Calculated properties

Compound	Symmetry	Functional	Atomic volume [Å^3/atom]
Ni3Tl2S2	R-3m	DFT-r2SCAN	17.2
Cs2Fe2VO5(PO4)	C2/m	r2SCAN+U	16.1